Calculated properties

Cs2NaMoBr6 [Fm-3m, no. 225] / r2SCAN+rVV10 (remark: the magnetic order is undecided) / net magnetic moment μ 0.00 μ_B/atom
ScRhP [Pnma, no. 62] / DFT (PBE) / net magnetic moment μ 0.00 μ_B/atom
Y3Mn3ZnGa2 [P-62m, no. 189] / DFT (r2SCAN) / net magnetic moment μ 0.00 μ_B/atom
La2NiPtO6 [P21/c, no. 14] / r2SCAN+U / net magnetic moment μ 0.00 μ_B/atom
Cs3Zr2Br9 [R3m, no. 160] / r2SCAN+rVV10 / net magnetic moment μ 0.00 μ_B/atom
RbBiFe2O5 [P4/mmm, no. 123] / r2SCAN+U / net magnetic moment μ 0.00 μ_B/atom
hexagonal Cs2NaGaF6 / DFT (r2SCAN) / net magnetic moment μ 0.00 μ_B/atom
La3SiTe6 [P2/m, no. 10] / DFT (r2SCAN) / net magnetic moment μ 0.00 μ_B/atom